First-principles data

Task: estimate the r2SCAN+U result for monoclinic LaPu$_2$O$_6$ (Cm, #8).
Answer: mean Bader charge (La) 2.17 e, mean Bader charge (Pu) 2.57 e and mean Bader charge (O) -1.22 e

Q: What does r2SCAN give for orthorhombic Nb$_2$NiRh$_3$ (Cmmm, #65)?
A: The states at the Fermi level is 0.79 per eV per atom.

Task: estimate the r2SCAN+U result for monoclinic K$_2$Mn$_2$Si$_3$O$_9$ (Pc, #7).
Answer: energy of formation -2.7 eV per atom

Q: What does r2SCAN give for monoclinic InVO$_4$ (C2/m, #12)?
A: The bulk over shear modulus is 3.17, the longitudinal sound speed is 6.37 km/s, the transverse sound speed is 3.00 km/s, the mean sound speed is 3.38 km/s, the Debye temperature is 419 K and the minimum lattice thermal conductivity is 1.2 W/(m K).

Task: estimate the r2SCAN result for tetragonal La$_4$AgGa (P4/mcc, #124).
Answer: states at the Fermi level per eV per atom of its element (La 5d) 1.25, states at the Fermi level per eV per atom of its element (La 4f) 0.13, states at the Fermi level per eV per atom of its element (Ag 4d) 0.042, states at the Fermi level per eV per atom of its element (Ga 4s) 0.030 and states at the Fermi level per eV per atom of its element (Ga 4p) 0.38

Task: estimate the r2SCAN result for rhombohedral Li$_6$HgSn (R$\bar{3}$m, #166).
Answer: permittivity at 633 nm (ε1) -8.8 and permittivity at 633 nm (ε2) 7.1

Task: estimate the r2SCAN result for hexagonal UReB$_3$ (P6$_3$/mmc, #194).
Answer: shear modulus 195 GPa, Young's modulus 465 GPa, Poisson ratio 0.19, density 13.4 g/cm³, hydrostatic bulk modulus 250 GPa and universal anisotropy index 0.04

Task: estimate the r2SCAN+rVV10 result for AgIBr2 (C2/m).
Answer: distance to the next valence band 0.44 eV